Relaxed structures from a DFT study of these cases:
- bis(N,N'-diisopropylacetamidinato)manganese adsorbed on a full inhibitor layer of (dimethylamino)trimethylsilane (bound by SiMe3(NMe2) + H* → SiC3H9* + C2H7N; 2.8 per nm²) on amorphous SiO2 with 4.1 OH per nm²
- the reaction O-H* + Mn(iPr-amd)2 → O-Mn(iPr-amd)* + HiPr-amd (Mn(iPr-amd)2 = bis(N,N'-diisopropylacetamidinato)manganese) at a full inhibitor layer of (dimethylamino)trimethylsilane (bound by SiMe3(NMe2) + H* → SiC3H9* + C2H7N; 2.8 per nm²) on amorphous SiO2 with 4.1 OH per nm²
- the reaction O-[C3H9Si]* + Mn(iPr-amd)2 → O-Mn(iPr-amd)* + [C3H9Si]iPr-amd (Mn(iPr-amd)2 = bis(N,N'-diisopropylacetamidinato)manganese) at a full inhibitor layer of (dimethylamino)trimethylsilane (bound by SiMe3(NMe2) + H* → SiC3H9* + C2H7N; 2.8 per nm²) on amorphous SiO2 with 4.1 OH per nm²
- bis(N,N'-diisopropylacetamidinato)manganese adsorbed on a full inhibitor layer of (dimethylamino)trimethylsilane (bound by SiMe3(NMe2) + H* → SiC3H9* + C2H7N; 2.8 per nm²), less one molecule per cell, on amorphous SiO2 with 4.1 OH per nm²
- the reaction O-H* + Mn(iPr-amd)2 → O-Mn(iPr-amd)* + HiPr-amd (Mn(iPr-amd)2 = bis(N,N'-diisopropylacetamidinato)manganese) at a full inhibitor layer of (dimethylamino)trimethylsilane (bound by SiMe3(NMe2) + H* → SiC3H9* + C2H7N; 2.8 per nm²), less one molecule per cell, on amorphous SiO2 with 4.1 OH per nm²
- the reaction O-[C3H9Si]* + Mn(iPr-amd)2 → O-Mn(iPr-amd)* + [C3H9Si]iPr-amd (Mn(iPr-amd)2 = bis(N,N'-diisopropylacetamidinato)manganese) at a full inhibitor layer of (dimethylamino)trimethylsilane (bound by SiMe3(NMe2) + H* → SiC3H9* + C2H7N; 2.8 per nm²), less one molecule per cell, on amorphous SiO2 with 4.1 OH per nm²

They can include metastable forms and reference structures, such as a clean host or a free molecule. Learned potentials proposed many of the starting structures, and made any amorphous part.

A slab (C28H78MnN4O60Si33, net moment 5 μB), relaxed in r2SCAN+rVV10 with the first 34 atoms held:
204
Lattice="12.0481 0 0 -0.1842 12.0409 0 0 0 32.5" pbc="T T F"
H 6.495 8.504 6
H 1.397 2.37 6.221
H 5.891 4.253 6.189
H 11.44 11.547 6.236
O 0.269 11.591 6.618
O 0.771 2.226 6.933
O 8.161 3.645 7.092
H 10.633 4.226 7.212
Si 6.606 3.958 7.436
Si 6.571 8.685 7.449
Si 0.771 0.764 7.654
O 7.192 10.182 7.744
H 2.94 4.14 7.884
Si 9.444 3.98 8.027
O 5.941 2.668 8.148
O 7.549 7.546 8.092
O 5.076 8.57 8.086
O 2.237 0.405 8.21
O 6.488 5.182 8.481
O 9.145 0.083 8.704
O 11.695 0.874 8.784
O 9.067 5.368 8.81
O 3.884 10.753 8.875
O 9.703 2.679 8.951
Si 7.654 6.183 8.968
Si 7.948 10.878 9.001
Si 3.326 0.06 9.347
Si 10.2 1.178 9.301
Si 4.285 9.267 9.312
O 8.806 9.659 9.647
O 2.968 8.441 9.835
O 6.863 11.426 10.101
O 5.329 9.28 10.562
O 2.308 11.819 10.685
Si 3.001 4.303 9.328
O 2.982 5.897 9.472
O 4.464 1.169 9.662
Si 5.348 2.524 9.652
O 4.372 3.756 9.983
O 1.799 3.583 10.142
O 7.305 6.456 10.517
Si 2.834 7.025 10.589
O 6.538 2.651 10.746
O 10.334 1.105 10.909
Si 9.225 9.499 11.214
O 1.395 6.782 11.312
O 11.744 3.273 11.549
O 10.696 10.048 11.532
O 4.137 7.028 11.576
O 9.034 3.198 11.736
Si 1.313 3.312 11.666
O 9.027 7.98 11.698
Si 7.116 11.485 11.717
Si 10.445 2.388 11.909
Si 7.693 7.091 11.939
Si 4.983 8.39 11.907
Si 7.591 2.48 11.956
Si 2.018 0.289 12.139
O 7.885 0.896 12.068
O 8.217 10.389 12.093
O 1.989 1.925 12.214
O 0.33 11.848 12.404
O 6.426 7.97 12.515
O 1.731 4.566 12.637
Si 1.177 6.1 12.785
O 5.923 11.204 12.779
O 4.009 9.241 12.864
Si 11.383 10.67 12.863
O 8.019 5.984 13.051
O 2.779 11.606 13.247
O 10.679 1.91 13.422
O 7.036 2.902 13.419
O 0.192 9.42 13.443
O 11.751 6.035 13.47
O 1.934 7.203 13.72
Si 3.387 10.265 13.947
O 10.326 11.374 13.896
Si 1.14 8.484 14.375
Si 5.95 11.325 14.422
Si 10.177 0.828 14.51
H 4.241 3.675 14.567
Si 8.337 6.208 14.637
H 1.469 2.337 14.732
O 6.059 0.855 14.772
O 8.621 1.194 14.808
Si 7.209 1.983 14.759
O 9.723 7.052 14.768
H 6.702 7.723 14.823
H 5.143 5.157 14.924
O 2.326 9.456 14.865
Si 11.243 6.541 14.958
O 4.558 10.701 14.957
O 7.173 10.576 15.138
H 1.082 11.549 15.134
O 7.105 7.01 15.328
C 4.536 4.362 15.366
O 8.615 4.838 15.406
O 0.127 7.809 15.443
H 0.558 3.515 15.677
H 7.913 4.228 15.697
C 1.203 2.638 15.75
H 3.624 4.824 15.755
O 10.92 1.028 15.912
O 6.92 2.932 16.04
O 11.371 5.392 16.063
H 9.669 9.051 16.053
H 2.128 2.934 16.245
C 1.108 11.7 16.212
H 10.172 10.709 16.416
H 3.75 7.982 16.548
H 2.157 11.744 16.509
Si 0.373 1.209 16.596
H 4.289 1.316 16.619
Si 5.472 3.493 16.717
C 9.498 9.906 16.708
Si 7.722 10.428 16.723
H 0.664 10.817 16.679
H 8.426 0.771 17.318
H 10.009 2.95 17.276
H 2.823 6.658 17.27
H 5.62 9.297 17.336
C 4.514 2.049 17.396
H 6.953 8.148 17.367
C 3.372 7.577 17.488
H 1.613 8.779 17.55
H 3.589 10.316 17.51
H 6.718 0.393 17.589
C 6.67 9.174 17.601
C 7.549 12.038 17.649
Si 11.012 5.208 17.683
H 6.497 5.529 17.697
H 9.76 9.605 17.726
H 3.571 2.403 17.819
H 8.815 4.12 17.819
H 9.256 6.967 17.869
C 9.842 3.785 17.958
H 1.195 4.17 18.097
C 5.967 4.652 18.081
H 4.227 7.322 18.121
H 10.877 7.633 18.109
H 5.052 1.547 18.203
C 2.475 8.58 18.203
C 10.234 6.776 18.317
C 0.184 1.336 18.443
C 3.211 9.898 18.446
C 0.587 4.952 18.556
H 5.079 5.009 18.611
H 1.159 5.885 18.552
H 0.156 9.707 18.632
H 6.755 9.321 18.681
H 7.754 11.838 18.706
H 11.527 0.572 18.783
H 11.889 2.301 18.809
H 6.608 4.152 18.812
H 1.15 1.125 18.911
H 2.556 10.638 18.911
H 9.934 3.411 18.982
H 4.058 9.727 19.115
H 10.102 6.714 19.402
N 2.031 7.983 19.449
H 0.419 4.683 19.602
C 0.111 9.563 19.711
H 2.614 3.069 19.839
H 6.293 7.411 19.984
H 11.122 9.384 19.994
C 0.997 8.434 20.156
H 0.425 10.496 20.185
H 4.273 2.77 20.364
C 3.225 2.67 20.652
H 2.999 1.606 20.768
H 7.049 6.122 20.917
C 6.751 7.172 20.947
Mn 2.615 6.709 21.011
H 7.652 7.782 21.063
H 4.893 9.205 21.191
N 0.834 7.787 21.31
H 0.832 3.76 21.553
N 3.263 4.852 21.748
H 10.917 8.394 21.735
C 2.934 3.453 21.931
N 4.533 6.673 21.882
H 5.794 3.706 22.127
C 4.435 5.368 22.12
C 5.749 7.437 22.072
C 5.379 8.913 22.126
C 1.468 3.32 22.326
C 11.835 8.088 22.26
H 6.263 9.538 22.265
H 1.186 2.272 22.442
H 11.204 6.021 22.375
H 0.417 10.135 22.647
H 3.537 3.022 22.741
C 5.514 4.545 22.768
H 4.68 9.106 22.941
H 6.403 5.132 22.976
C 11.519 6.822 23.047
H 6.223 7.178 23.031
C 0.196 9.222 23.202
H 1.269 3.844 23.262
H 0.365 6.483 23.576
H 5.154 4.123 23.709
H 10.73 6.999 23.78
H 1.096 8.936 23.752
H 11.453 9.442 23.922

A slab (C28H78MnN4O60Si33, net moment 5 μB), relaxed in r2SCAN+rVV10 with the first 34 atoms held:
204
Lattice="12.0481 0 0 -0.1842 12.0409 0 0 0 32.5" pbc="T T F"
H 6.495 8.504 6
H 1.397 2.37 6.221
H 5.891 4.253 6.189
H 11.44 11.547 6.236
O 0.269 11.591 6.618
O 0.771 2.226 6.933
O 8.161 3.645 7.092
H 10.633 4.226 7.212
Si 6.606 3.958 7.436
Si 6.571 8.685 7.449
Si 0.771 0.764 7.654
O 7.192 10.182 7.744
H 2.94 4.14 7.884
Si 9.444 3.98 8.027
O 5.941 2.668 8.148
O 7.549 7.546 8.092
O 5.076 8.57 8.086
O 2.237 0.405 8.21
O 6.488 5.182 8.481
O 9.145 0.083 8.704
O 11.695 0.874 8.784
O 9.067 5.368 8.81
O 3.884 10.753 8.875
O 9.703 2.679 8.951
Si 7.654 6.183 8.968
Si 7.948 10.878 9.001
Si 3.326 0.06 9.347
Si 10.2 1.178 9.301
Si 4.285 9.267 9.312
O 8.806 9.659 9.647
O 2.968 8.441 9.835
O 6.863 11.426 10.101
O 5.329 9.28 10.562
O 2.308 11.819 10.685
Si 3.006 4.299 9.328
O 3.019 5.895 9.457
O 4.47 1.162 9.662
Si 5.355 2.518 9.657
O 4.371 3.743 9.988
O 1.793 3.601 10.147
O 7.295 6.462 10.512
Si 2.851 7.019 10.573
O 6.54 2.644 10.761
O 10.334 1.103 10.909
Si 9.208 9.494 11.215
O 1.408 6.77 11.277
O 10.679 10.048 11.514
O 11.745 3.261 11.574
O 4.139 7.031 11.578
Si 1.314 3.314 11.672
O 9.021 7.974 11.703
Si 7.105 11.483 11.719
O 9.039 3.186 11.759
Si 10.448 2.37 11.929
Si 7.692 7.079 11.937
Si 4.984 8.393 11.913
Si 7.595 2.468 11.973
Si 1.999 0.295 12.128
O 7.896 0.885 12.07
O 8.189 10.371 12.097
O 1.993 1.927 12.21
O 0.305 11.862 12.373
O 6.421 7.95 12.526
O 1.74 4.568 12.64
Si 1.189 6.105 12.751
Si 11.385 10.664 12.833
O 5.898 11.237 12.775
O 4.013 9.246 12.876
O 8.033 5.945 13.017
O 2.739 11.6 13.243
O 10.676 1.872 13.439
O 7.045 2.874 13.445
O 11.743 6.065 13.381
O 0.22 9.419 13.381
O 1.941 7.206 13.694
Si 3.361 10.272 13.944
O 10.331 11.33 13.892
Si 1.138 8.486 14.342
Si 5.908 11.336 14.42
Si 10.184 0.779 14.521
Si 8.371 6.108 14.605
O 6.055 0.857 14.816
O 8.628 1.141 14.824
Si 7.23 1.958 14.787
H 4.172 3.291 14.795
H 4.973 4.869 14.823
O 9.735 6.979 14.763
H 6.653 7.515 14.765
Si 11.273 6.515 14.895
O 2.3 9.47 14.869
H 1.925 1.15 14.993
O 4.507 10.744 14.959
O 7.096 10.525 15.124
O 8.707 4.727 15.331
O 7.123 6.873 15.309
C 4.48 4.116 15.444
O 0.109 7.811 15.388
H 1.26 2.65 15.642
H 8.024 4.14 15.706
O 10.931 0.936 15.925
C 1.614 1.65 15.913
H 3.572 4.565 15.856
O 11.526 5.339 15.949
H 0.082 10.416 15.931
O 6.998 2.903 16.084
H 9.38 8.776 16.147
H 9.915 10.442 16.329
H 2.505 1.76 16.533
C 9.254 9.681 16.74
Si 7.513 10.28 16.733
Si 0.28 0.691 16.785
Si 5.603 3.532 16.806
C 0.429 10.907 16.839
H 1.488 10.687 16.96
H 6.563 8.034 17.196
H 4.565 1.319 17.285
H 5.305 9.273 17.258
H 8.316 0.575 17.376
H 10.192 3.061 17.421
H 6.712 5.685 17.355
C 6.345 9.054 17.507
H 6.585 0.289 17.602
Si 11.448 5.209 17.606
H 1.502 3.867 17.678
H -0.111 10.449 17.672
C 7.39 11.878 17.687
H 9.582 9.474 17.761
H 3.771 10.761 17.807
C 4.802 2.221 17.852
H 9.162 4.409 17.892
C 6.17 4.916 17.906
H 1.798 5.588 17.945
C 10.142 3.956 18.043
H 2.676 8.472 17.955
H 9.949 7.128 18.057
H 11.636 7.652 18.056
C 1.119 4.76 18.174
H 3.871 2.614 18.271
H 5.301 5.394 18.368
C 10.962 6.846 18.354
C -0.006 1.232 18.54
H 6.444 9.107 18.596
H 5.443 1.94 18.691
H 0.092 2.301 18.717
H 6.808 4.541 18.71
H 7.556 11.66 18.747
H 11.032 0.93 18.834
C 3.554 10.935 18.864
H 2.622 11.504 18.935
C 2.416 8.68 18.997
H 1.418 9.125 19.018
H 10.216 3.654 19.092
H 0.689 0.714 19.207
H 1.157 4.59 19.254
H 4.35 11.552 19.285
H 10.977 6.778 19.446
H 2.372 7.735 19.544
C 3.42 9.631 19.648
H 4.398 9.137 19.652
H 10.71 9.675 19.901
H 9.708 11.126 20.02
H 2.436 2.119 20.176
H 9.004 9.534 20.362
C 9.903 10.149 20.468
H 10.493 1.75 20.951
N 3.001 9.945 20.995
C 2.537 2.474 21.202
H 2.822 3.529 21.18
H 0.443 2.819 21.456
H 4.786 7.872 21.463
H 5.725 9.352 21.6
H 3.346 1.909 21.675
C 10.529 1.244 21.919
C 10.323 10.282 21.933
C 11.745 0.365 21.992
H 9.609 0.678 22.041
N 0.937 0.85 21.989
C 1.24 2.265 21.975
H 11.418 8.429 22.008
C 4.921 8.774 22.063
C 3.652 9.581 22.095
Mn 1.566 10.967 22.096
N 11.525 11.076 22.06
H 9.71 8.265 22.454
C 10.588 8.909 22.536
H 9.494 10.741 22.493
H 10.567 2.018 22.686
H 5.241 8.484 23.06
N 3.056 10.005 23.209
C 1.365 2.816 23.396
H 1.598 3.884 23.389
H 10.863 8.996 23.589
H 2.166 2.291 23.923
H 0.443 2.668 23.96
H 5.537 10.725 24.123
C 3.597 9.831 24.54
H 4.007 8.817 24.66
H 4.318 11.856 24.72
C 4.71 10.841 24.826
H 1.675 9.256 25.352
H 2.019 10.988 25.443
C 2.459 9.991 25.54
H 5.102 10.724 25.839
H 2.814 9.871 26.565

A slab (C28H78MnN4O60Si33, net moment 5 μB), relaxed in r2SCAN+rVV10 with the first 34 atoms held:
204
Lattice="12.0481 0 0 -0.1842 12.0409 0 0 0 32.5" pbc="T T F"
H 6.495 8.504 6
H 1.397 2.37 6.221
H 5.891 4.253 6.189
H 11.44 11.547 6.236
O 0.269 11.591 6.618
O 0.771 2.226 6.933
O 8.161 3.645 7.092
H 10.633 4.226 7.212
Si 6.606 3.958 7.436
Si 6.571 8.685 7.449
Si 0.771 0.764 7.654
O 7.192 10.182 7.744
H 2.94 4.14 7.884
Si 9.444 3.98 8.027
O 5.941 2.668 8.148
O 7.549 7.546 8.092
O 5.076 8.57 8.086
O 2.237 0.405 8.21
O 6.488 5.182 8.481
O 9.145 0.083 8.704
O 11.695 0.874 8.784
O 9.067 5.368 8.81
O 3.884 10.753 8.875
O 9.703 2.679 8.951
Si 7.654 6.183 8.968
Si 7.948 10.878 9.001
Si 3.326 0.06 9.347
Si 10.2 1.178 9.301
Si 4.285 9.267 9.312
O 8.806 9.659 9.647
O 2.968 8.441 9.835
O 6.863 11.426 10.101
O 5.329 9.28 10.562
O 2.308 11.819 10.685
Si 3.001 4.303 9.328
O 2.98 5.896 9.473
O 4.464 1.169 9.662
Si 5.348 2.524 9.652
O 4.373 3.756 9.983
O 1.8 3.581 10.143
O 7.303 6.459 10.515
Si 2.834 7.025 10.59
O 6.54 2.65 10.744
O 10.335 1.106 10.909
Si 9.225 9.5 11.214
O 1.396 6.781 11.315
O 10.696 10.048 11.532
O 11.747 3.273 11.551
O 4.137 7.029 11.576
O 9.036 3.198 11.736
Si 1.315 3.311 11.667
O 9.027 7.98 11.698
Si 7.116 11.486 11.717
Si 10.447 2.389 11.91
Si 7.693 7.092 11.937
Si 4.983 8.39 11.908
Si 7.592 2.48 11.955
Si 2.018 0.288 12.139
O 7.887 0.896 12.067
O 8.216 10.389 12.093
O 1.991 1.924 12.216
O 0.33 11.848 12.404
O 6.425 7.967 12.517
O 1.737 4.566 12.637
Si 1.182 6.098 12.788
O 5.923 11.206 12.778
O 4.01 9.241 12.866
Si 11.383 10.67 12.862
O 8.022 5.979 13.042
O 2.779 11.604 13.247
O 10.68 1.91 13.423
O 7.034 2.903 13.416
O 0.192 9.421 13.444
O 11.757 6.027 13.477
O 1.935 7.204 13.722
Si 3.388 10.266 13.949
O 10.324 11.374 13.895
Si 1.14 8.485 14.377
Si 5.949 11.329 14.42
Si 10.176 0.829 14.51
H 4.244 3.657 14.56
Si 8.348 6.183 14.627
O 6.056 0.859 14.771
O 8.621 1.197 14.807
Si 7.208 1.986 14.757
H 1.506 2.364 14.772
O 9.726 7.04 14.766
H 6.683 7.66 14.827
H 5.132 5.148 14.913
O 2.326 9.457 14.867
Si 11.247 6.536 14.963
O 4.559 10.703 14.957
O 7.176 10.586 15.136
H 1.053 11.537 15.138
O 7.111 6.964 15.335
C 4.529 4.351 15.356
O 8.643 4.802 15.371
O 0.126 7.809 15.443
H 0.529 3.513 15.687
H 7.937 4.211 15.69
H 3.613 4.807 15.74
C 1.194 2.653 15.78
O 10.919 1.023 15.913
O 6.92 2.934 16.038
O 11.377 5.393 16.075
H 9.653 9.02 16.083
C 1.112 11.705 16.212
H 2.091 2.972 16.311
H 10.166 10.686 16.384
H 2.17 11.775 16.471
Si 0.369 1.207 16.603
H 4.286 1.319 16.623
H 3.654 7.942 16.556
Si 5.47 3.495 16.712
C 9.491 9.896 16.71
Si 7.719 10.432 16.722
H 0.703 10.822 16.708
H 10.007 2.927 17.226
H 8.463 0.761 17.328
H 6.837 8.17 17.28
C 4.518 2.05 17.4
H 2.823 6.61 17.378
H 5.59 9.409 17.407
C 3.345 7.558 17.53
H 3.492 10.292 17.472
C 7.749 0.003 17.648
H 6.744 0.422 17.573
C 6.643 9.195 17.592
Si 10.95 5.204 17.678
H 6.495 5.537 17.671
H 9.161 6.941 17.711
H 1.544 8.697 17.651
H 9.763 9.631 17.736
H 3.578 2.402 17.832
H 8.78 4.053 17.788
C 9.816 3.745 17.922
C 5.969 4.664 18.066
H 4.244 7.362 18.122
H 5.064 1.545 18.2
H 1.127 4.221 18.2
H 10.732 7.619 18.163
C 10.085 6.745 18.262
C 2.449 8.551 18.261
C 3.147 9.9 18.431
C 0.183 1.325 18.451
C 0.487 4.994 18.631
H 5.085 5.024 18.602
H 1.05 5.931 18.662
H 6.808 9.267 18.67
H 7.749 11.839 18.708
H 11.548 0.542 18.795
H 11.866 2.28 18.821
H 6.616 4.171 18.796
H 0.159 9.651 18.839
H 1.157 1.138 18.912
H 9.918 3.356 18.939
H 2.478 10.637 18.882
H 4.011 9.781 19.09
H 9.82 6.638 19.318
N 2.107 7.979 19.549
H 0.271 4.713 19.666
H 2.652 3.206 19.904
H 6.682 7.239 19.851
C 0.13 9.479 19.913
H 11.17 9.164 20.187
H 4.325 2.816 20.321
C 1.144 8.452 20.339
H 0.322 10.43 20.417
C 3.294 2.772 20.676
H 3.018 1.722 20.807
C 7.13 7.062 20.832
H 7.418 6.01 20.88
H 8.038 7.667 20.911
H 5.359 9.17 20.929
Mn 2.898 6.829 21.111
H 10.611 7.202 21.405
N 1.179 7.933 21.565
H 1.039 4.018 21.725
N 3.527 4.943 21.771
N 4.884 6.703 21.788
H 6.152 3.794 21.92
C 6.131 7.427 21.931
C 5.819 8.918 21.888
C 3.132 3.565 21.971
H 6.726 9.514 22.003
C 4.743 5.407 22.057
C 11.063 7.136 22.396
H 11.768 9.165 22.442
C 1.687 3.525 22.455
H 11.466 6.126 22.513
H 1.341 2.497 22.582
C 5.828 4.546 22.643
C 0.145 8.156 22.553
H 3.757 3.093 22.741
H 5.119 9.189 22.68
H 6.694 5.131 22.939
H 6.592 7.21 22.907
H 10.28 7.288 23.144
H 1.58 4.05 23.406
H 5.459 4.01 23.518
C 0.769 8.056 23.939
H 1.217 7.067 24.069
H 1.556 8.801 24.062
H 0.022 8.201 24.721

A slab (C12H44O60Si33), relaxed in r2SCAN+rVV10 with the first 34 atoms held:
149
Lattice="12.0481 0 0 -0.1842 12.0409 0 0 0 27.5" pbc="T T F"
H 6.495 8.504 6
H 1.397 2.37 6.221
H 5.891 4.253 6.189
H 11.44 11.547 6.235
O 0.269 11.591 6.618
O 0.771 2.226 6.933
O 8.161 3.645 7.092
H 10.633 4.226 7.212
Si 6.606 3.958 7.436
Si 6.571 8.685 7.449
Si 0.771 0.764 7.654
O 7.192 10.182 7.743
H 2.94 4.14 7.884
Si 9.444 3.98 8.027
O 5.941 2.668 8.148
O 7.549 7.546 8.092
O 5.076 8.57 8.086
O 2.237 0.405 8.21
O 6.488 5.182 8.481
O 9.145 0.083 8.704
O 11.695 0.874 8.784
O 9.067 5.368 8.81
O 3.884 10.753 8.875
O 9.703 2.679 8.951
Si 7.654 6.183 8.968
Si 7.948 10.878 9
Si 3.326 0.06 9.347
Si 10.2 1.178 9.301
Si 4.285 9.267 9.312
O 8.806 9.659 9.647
O 2.968 8.441 9.835
O 6.863 11.426 10.101
O 5.329 9.28 10.562
O 2.308 11.819 10.685
Si 3.009 4.298 9.328
O 3.027 5.894 9.453
O 4.472 1.161 9.663
Si 5.357 2.517 9.658
O 4.372 3.74 9.992
O 1.793 3.605 10.15
O 7.297 6.458 10.514
Si 2.856 7.017 10.57
O 6.547 2.643 10.758
O 10.334 1.098 10.91
Si 9.208 9.491 11.215
O 1.412 6.767 11.269
O 10.68 10.047 11.511
O 11.748 3.25 11.583
O 4.143 7.03 11.575
Si 1.316 3.313 11.675
O 9.019 7.971 11.705
Si 7.107 11.481 11.719
O 9.048 3.178 11.768
Si 10.454 2.357 11.94
Si 7.686 7.08 11.94
Si 4.98 8.394 11.912
Si 7.599 2.468 11.973
Si 1.998 0.294 12.128
O 7.892 0.883 12.076
O 8.193 10.371 12.097
O 1.998 1.927 12.212
O 0.304 11.861 12.376
O 6.421 7.962 12.523
O 1.735 4.57 12.643
Si 1.186 6.108 12.742
Si 11.386 10.659 12.831
O 5.899 11.227 12.771
O 4.006 9.241 12.876
O 8.004 5.956 13.039
O 2.742 11.598 13.236
O 10.686 1.853 13.45
O 7.051 2.882 13.443
O 11.733 6.084 13.355
O 0.221 9.413 13.373
O 1.941 7.205 13.689
Si 3.359 10.271 13.943
O 10.332 11.314 13.9
Si 1.138 8.483 14.337
Si 5.908 11.339 14.415
Si 10.184 0.762 14.534
Si 8.34 6.157 14.624
O 9.727 6.996 14.748
H 6.676 7.624 14.749
O 6.055 0.862 14.799
O 8.632 1.149 14.828
Si 7.232 1.962 14.783
H 4.139 3.163 14.751
H 4.89 4.764 14.766
H 1.875 0.968 14.937
Si 11.259 6.522 14.871
O 2.29 9.478 14.869
O 4.508 10.745 14.953
O 7.1 10.546 15.135
O 7.117 6.979 15.313
C 4.414 4.004 15.393
O 8.641 4.794 15.396
O 0.105 7.807 15.379
H 1.284 2.508 15.557
H 7.955 4.185 15.726
H 3.489 4.432 15.788
O 10.923 0.888 15.949
C 1.617 1.508 15.85
O 11.506 5.327 15.904
H 0.081 10.308 16.037
O 6.974 2.904 16.076
H 9.827 10.011 16.214
H 2.536 1.61 16.428
H 9.062 8.451 16.467
Si 0.28 0.627 16.794
Si 5.543 3.481 16.774
C 9.104 9.475 16.83
Si 7.458 10.306 16.76
C 0.376 10.837 16.941
H 5.953 8.346 17.013
H 1.425 10.606 17.139
H 4.611 1.223 17.259
H 6.487 5.72 17.28
H 8.626 0.478 17.368
H 10.233 3.012 17.374
H 6.868 0.509 17.534
H 1.547 3.823 17.515
C 6.097 9.295 17.531
H 5.149 9.836 17.527
Si 11.486 5.159 17.558
C 7.571 11.932 17.666
C 4.793 2.14 17.825
H 1.845 5.541 17.792
H 11.825 10.429 17.757
H 9.21 4.356 17.868
C 6.041 4.906 17.853
H 9.479 9.463 17.857
C 10.192 3.901 18.006
C 1.183 4.706 18.043
H 10.008 7.057 18.139
H 11.689 7.593 18.058
H 3.836 2.487 18.226
H 5.161 5.305 18.365
C 11.038 6.775 18.37
C 0.111 1.25 18.539
H 0.158 2.329 18.645
H 6.752 4.586 18.619
H 6.351 9.068 18.57
H 5.436 1.898 18.674
H 7.66 11.719 18.736
H 11.22 0.904 18.979
H 10.278 3.587 19.049
H 0.927 0.817 19.126
H 1.274 4.522 19.116
H 11.113 6.675 19.457

A slab (C12H44O60Si33), relaxed in r2SCAN+rVV10 with the first 34 atoms held:
149
Lattice="12.0481 0 0 -0.1842 12.0409 0 0 0 27.5" pbc="T T F"
H 6.495 8.504 6
H 1.397 2.37 6.221
H 5.891 4.253 6.189
H 11.44 11.547 6.235
O 0.269 11.591 6.618
O 0.771 2.226 6.933
O 8.161 3.645 7.092
H 10.633 4.226 7.212
Si 6.606 3.958 7.436
Si 6.571 8.685 7.449
Si 0.771 0.764 7.654
O 7.192 10.182 7.743
H 2.94 4.14 7.884
Si 9.444 3.98 8.027
O 5.941 2.668 8.148
O 7.549 7.546 8.092
O 5.076 8.57 8.086
O 2.237 0.405 8.21
O 6.488 5.182 8.481
O 9.145 0.083 8.704
O 11.695 0.874 8.784
O 9.067 5.368 8.81
O 3.884 10.753 8.875
O 9.703 2.679 8.951
Si 7.654 6.183 8.968
Si 7.948 10.878 9
Si 3.326 0.06 9.347
Si 10.2 1.178 9.301
Si 4.285 9.267 9.312
O 8.806 9.659 9.647
O 2.968 8.441 9.835
O 6.863 11.426 10.101
O 5.329 9.28 10.562
O 2.308 11.819 10.685
Si 3.005 4.3 9.327
O 3.002 5.895 9.465
O 4.467 1.166 9.662
Si 5.352 2.521 9.654
O 4.372 3.75 9.987
O 1.798 3.587 10.142
O 7.297 6.454 10.515
Si 2.84 7.022 10.58
O 6.542 2.648 10.749
O 10.333 1.102 10.909
Si 9.211 9.497 11.218
O 1.396 6.771 11.287
O 10.682 10.041 11.542
O 11.748 3.262 11.557
O 4.132 7.032 11.58
O 9.042 3.197 11.738
Si 1.315 3.308 11.665
O 9.018 7.976 11.699
Si 7.11 11.491 11.718
Si 10.448 2.379 11.917
Si 7.687 7.085 11.937
Si 4.979 8.393 11.909
Si 7.598 2.48 11.957
Si 1.999 0.286 12.133
O 7.894 0.896 12.068
O 8.196 10.381 12.097
O 1.992 1.921 12.212
O 0.303 11.861 12.379
O 6.42 7.962 12.519
O 1.733 4.564 12.634
Si 1.176 6.097 12.76
O 5.904 11.24 12.772
O 4.017 9.253 12.868
Si 11.381 10.671 12.86
O 8.015 5.972 13.044
O 2.728 11.589 13.257
O 10.673 1.898 13.431
O 7.05 2.907 13.422
O 11.741 6.045 13.422
O 0.218 9.437 13.43
O 1.931 7.198 13.697
O 10.328 11.361 13.908
Si 3.373 10.264 13.951
Si 1.145 8.479 14.361
Si 5.916 11.361 14.415
Si 10.176 0.815 14.523
H 4.176 3.464 14.614
Si 8.345 6.201 14.626
H 5.098 4.97 14.71
H 6.681 7.675 14.747
O 6.042 0.889 14.782
O 8.619 1.184 14.818
Si 7.217 1.992 14.766
H 1.564 2.125 14.78
O 9.732 7.041 14.754
Si 11.253 6.532 14.92
O 2.339 9.426 14.874
O 4.526 10.747 14.954
O 7.124 10.595 15.136
C 4.513 4.252 15.292
O 7.122 7.027 15.307
H 1.062 11.348 15.322
O 8.636 4.839 15.405
O 0.122 7.804 15.416
H 0.705 3.369 15.684
H 7.946 4.22 15.705
H 3.623 4.771 15.659
C 1.296 2.457 15.787
O 10.919 1 15.928
O 6.948 2.946 16.048
O 11.42 5.366 16.005
H 9.441 8.88 16.183
H 2.226 2.707 16.298
H 9.998 10.541 16.375
C 1.005 11.527 16.395
Si 0.358 1.11 16.658
Si 5.52 3.576 16.701
Si 7.571 10.411 16.746
C 9.313 9.789 16.768
H 0.455 10.695 16.841
H 2.028 11.501 16.778
H 4.361 1.392 16.974
H 6.265 8.31 17.056
H 10.088 2.97 17.316
H 8.48 0.684 17.373
H 6.576 5.717 17.368
H 6.728 0.502 17.524
C 4.622 2.231 17.623
Si 11.135 5.224 17.64
C 6.364 9.262 17.576
H 5.375 9.723 17.642
C 7.499 12.036 17.659
H 8.933 4.189 17.831
H 9.401 6.989 17.823
H 9.609 9.578 17.799
C 6.05 4.909 17.879
H 3.698 2.632 18.048
C 9.949 3.827 17.977
H 1.317 4.167 17.984
H 11.008 7.659 18.12
H 1.352 5.905 18.295
C 10.369 6.792 18.29
C 0.762 4.994 18.43
H 5.172 5.345 18.364
C 0.147 1.361 18.49
H 5.221 1.852 18.454
H 6.702 9.052 18.595
H 6.698 4.511 18.664
H 7.606 11.829 18.728
H 11.958 2.377 18.793
H 11.41 0.701 18.868
H 1.081 1.073 18.984
H 10.036 3.48 19.009
H 10.2 6.702 19.367
H 0.681 4.807 19.503
